{"formula": "Ag2 Ga2 Se1 Te3", "sg": "C2, monoclinic", "case": "Sb_Te (site 2 of 2), 1 out of 12", "xc": "r²SCAN", "lattice constant a [Å]": 13.30, "lattice constant b [Å]": 6.304, "lattice constant c [Å]": 6.244, "mean distance from the doped site to its 4 nearest neighbours [Å]": 2.679, "change in volume per atom [%]": -0.106}